Rb2KAlF6 in Fm-3m | DFT (r2SCAN) | total magnetic moment per atom: 0.00 μB/atom
TlBe2F5 in R3 | r²SCAN+rVV10 | total magnetic moment per atom: 0.00 μB/atom
PtPdHg2Te4 in P-3m1 | DFT (r2SCAN) | total magnetic moment per atom: 0.00 μB/atom
MnI2 (manganese(II) iodide) in Pnnm | r²SCAN+U | total magnetic moment per atom: 0.00 μB/atom